DFT results

a shorted capacitor of polar (Pca21) Hf0.5Zr0.5O2 (001) between N-ended TiN(111) electrodes, 8 cation planes thick, ordered alloy, rock-salt TiN strained to fit the film, abrupt single-domain model, polarization counted from cubic fluorite, with 1/2 O added and 1/2 H added for each outermost cation at its top interface, polarized toward the top interface, at the interface that the polarization points away from / r2SCAN+rVV10 (remark: not checked against measurements; an electrode reconstructed) / surface density of contacts between the film's O and the electrode's Ti 8.8 per nm² / shortest distance from a film oxygen atom to an electrode titanium atom 1.96 Å / average length of interfacial contacts between O atoms of the film and Ti atoms of the electrode 2.11 Å / surface density of contacts between the film's Hf and the electrode's Ti 5.0 per nm² / shortest distance from a film hafnium atom to an electrode titanium atom 3.13 Å / average length of interfacial contacts between Hf atoms of the film and Ti atoms of the electrode 3.51 Å
a shorted capacitor of polar (Pca21) HfO2 (001) between Ti-ended TiB2(0001) electrodes, 8 cation planes thick, AlB2-type TiB2 strained to fit the film, abrupt single-domain model, polarization counted from cubic fluorite, at the interface that the polarization points away from / r2SCAN+rVV10 (remark: not checked against measurements) / surface density of contacts between the film's O and the electrode's Ti 22.9 per nm² / shortest distance from a film oxygen atom to an electrode titanium atom 2.05 Å / average length of interfacial contacts between O atoms of the film and Ti atoms of the electrode 2.16 Å / surface density of contacts between the film's Hf and the electrode's Ti 25.5 per nm² / shortest distance from a film hafnium atom to an electrode titanium atom 2.99 Å / average length of interfacial contacts between Hf atoms of the film and Ti atoms of the electrode 3.43 Å
orthorhombic (Pca2_1) ZrO₂(001) ferroelectric capacitor with Ti-terminated TiN(111) electrodes at zero bias, 8 cation planes thick, rock-salt TiN strained to fit the film, abrupt single-domain model, polarization counted from cubic fluorite, with 1/2 O added and 1/2 H added for each outermost cation at its top interface, polarized toward the top interface, at the interface that the polarization points away from / r2SCAN+rVV10 (remark: not checked against measurements) / surface density of contacts between the film's O and the electrode's Ti 22.5 per nm² / shortest distance from a film oxygen atom to an electrode titanium atom 2.08 Å / average length of interfacial contacts between O atoms of the film and Ti atoms of the electrode 2.15 Å / surface density of contacts between the film's Zr and the electrode's Ti 26.3 per nm² / shortest distance from a film zirconium atom to an electrode titanium atom 2.92 Å / average length of interfacial contacts between Zr atoms of the film and Ti atoms of the electrode 3.46 Å